We ran DFT (r2SCAN) on Ti4MoCN2 (No. 187) and found that its N(E) within ~0.2 eV of EF is 0.547 states/eV per atom.